First-principles data

We ran r2SCAN on interstitial F in Nb3Al2C in P4132 and found that its binding energy E_b of one inserted F atom is 1.10 eV, its relaxation volume of one F interstitial is 8.9 Å3 and its Δμ_tot of the cell upon incorporation of a single F atom is 0.00 μ_B.
When fluorine in an interstitial position (F_i) in palladium metaarsenate in P-31m is calculated with r2SCAN, the binding energy E_b of one inserted F atom is -2.03 eV, the relaxation volume of one F interstitial is 10.9 Å3 and the Δμ_tot of the cell upon incorporation of a single F atom is 1 μ_B.
We ran r2SCAN on interstitial F in WMo3 in Fm-3m and found that its binding energy E_b of one inserted F atom is -1.66 eV, its relaxation volume of one F interstitial is 12.0 Å3 and its Δμ_tot of the cell upon incorporation of a single F atom is 0.00 μ_B.
We ran PBEsol on fluorine in an interstitial position (F_i) in Pd5Si in C2/m and found that its binding energy E_b of one inserted F atom is 0.05 eV, its relaxation volume of one F interstitial is 14.4 Å3 and its Δμ_tot of the cell upon incorporation of a single F atom is 0.00 μ_B.
We ran r2SCAN on fluorine in an interstitial position (F_i) in TiV3C in Pnma (remark: with a doubt in its output) and found that its binding energy E_b of one inserted F atom is 3.50 eV.